PBEsol run on tetragonal TiNi2ZnAl4 [#139], substitutional tantalum impurity at the titanium site, 1 in 4 (remark: doubtful: it relaxed to a cell whose proportions differ from the given one's by over 8%) finished: substitution energy = 0.36 eV
r2SCAN run on InSeO3F [P-1], (010) surface, 12.4 Å film finished: computed electronic band gap = 3.12 eV
PBEsol+SOC run on tetragonal LaScIn [#129] finished: electronic DOS in a window of about ±0.2 eV centered on the Fermi energy = 1.696 states/eV per atom
HSE06 run on monoclinic Ba4SbBr5 [#12], (0 1 0)-oriented surface, 9.8 Å film finished: electron affinity (EA) = 2.38 eV
r²SCAN-L run on monoclinic ordered Zr0.5Ti0.5Se2 [#10], substitutional rhodium impurity at the titanium site, 12.5% Rh finished: electronic DOS in a window of about ±0.4 eV centered on the Fermi energy = 0.198 states/eV per atom
r2SCAN run on Zr5FeZn4 [P4/mmm], (110) surface, 9.2 Å film finished: work function Φ = 4.07 eV
HSE06 run on orthorhombic UO3 [#19], substitutional tungsten impurity at the uranium site, 1 in 8 finished: computed largest energy gap near the Fermi level = 3.562 eV, computed HOMO-LUMO gap = 3.562 eV; vs measured: undoped UO3 (phase not stated): band gap 2.3 eV
PBEsol run on monoclinic Zr3NbBi [#12], (0 0 1)-oriented surface, 11.0 Å film finished: electronic DOS in a window of about ±0.2 eV centered on the Fermi energy = 1.300 states/eV per atom
HSE06 run on monoclinic ordered PbS0.25Se0.75 [#12], (0 1 0)-oriented surface, 10.7 Å film finished: computed direct band gap = 0.874 eV
HSE06 run on triclinic Ba2V2O7 [#2] finished: lattice parameter a = 7.106 Å, length of lattice vector b = 7.402 Å, unit cell dimension c = 7.646 Å
HISS run on BaSr8Ca4, (100) film, about 7 Å thick (on the ordered crystal's own axes) finished: computed electronic band gap = 0.00 eV
rev-vdW-DF2 run on orthorhombic Ag2SnTe3 [#43], substitutional zinc impurity at the silver site (site 1 of 3), 1 in 8 finished: computed largest energy gap near the Fermi level = 0.458 eV, computed HOMO-LUMO gap = 0.000 eV; vs measured: undoped Ag2SnTe3 (phase not stated): band gap 0.08 eV (thermal gap, transport)
PBEsol run on rhombohedral Ir3Pt [#166], (11-20)-oriented surface, 8.2 Å film finished: work function Φ = 5.17 eV
PET-MAD-S 1.6 (machine-learned potential) run on hexagonal SrLaIn [#194], neutral indium antisite on the strontium site, 36-atom cell, from the pure elements finished: formation enthalpy = -0.52 eV
OFR2 run on CoNi2Se4 [C2/m] (remark: doubtful: it includes the strain energy of another functional's geometry) finished: formation energy per atom = -0.34 eV/atom
HSE06 run on rhombohedral BaSrSe2O6 [#148], neutral selenium interstitial, 30-atom cell, from the pure elements finished: formation enthalpy = 1.81 eV